DFT results

formula & symmetry & case & functional & remark & surface energy σ [J m⁻²] \\
\hline
YTeCl & P6$_{3}$mc, No. 186 & (11$\bar{2}$0) facet, film thickness 8.5 Å & r2SCAN & - & 0.46 \\
CuPt-ordered AlGaAs$_{2}$ & - & (11$\bar{2}$0) facet, film thickness 8.0 Å & PET-MAD-S 1.6 (machine-learned potential) & - & 0.77 \\
Sn$_{2}$Cd$_{2}$Ni$_{3}$ & C2/m, No. 12 & (001) facet, film thickness 9.8 Å & PBEsol & doubtful: it includes the strain energy of another functional's geometry & 1.05 \\
Ca$_{2}$PbF$_{6}$ & P$\bar{3}$m1, No. 164 & (10$\bar{1}$0) facet, film thickness 10.3 Å & PBEsol & - & 0.58 \\
AgCdSb & F-43m & (110) surface, 9.3 Å film & MACE-MPA-0 (machine-learned potential) & - & 0.46 \\
α-AlLiO$_{2}$ & R$\bar{3}$m, No. 166 & (11$\bar{2}$0) facet, film thickness 5.6 Å & r²SCAN+D4 & doubtful: it includes the strain energy of another functional's geometry & 2.39 \\
Pd$_{2}$LaGe$_{2}$ & I4/mmm, No. 139 & (100) facet, film thickness 6.6 Å & PBEsol+SOC & doubtful: it includes the strain energy of another functional's geometry & 1.37 \\
ZrHfO$_{4}$ & Pmmn, No. 59 & (010) facet, film thickness 5.4 Å & PBEsol & - & 1.84 \\
Hg$_{2}$Cd$_{3}$S$_{3}$Se$_{2}$ & R3m, No. 160 & (11$\bar{2}$0) facet, film thickness 8.6 Å & r²SCAN+D3(BJ)-ATM & doubtful: it includes the strain energy of another functional's geometry & 0.40 \\
Mo$_{3}$TiN$_{2}$ & Imm2, No. 44 & (100) facet, film thickness 4.2 Å & SevenNet-0 (machine-learned potential) & - & 1.76 \\
awaruite (FeNi$_{3}$) & - & (111) facet, film thickness 8.1 Å & EAM (force field) & - & 1.66 \\
NiAs-type VP & P6$_{3}$/mmc, No. 194 & (10$\bar{1}$0) facet, film thickness 5.4 Å & PBEsol & - & 1.89 \\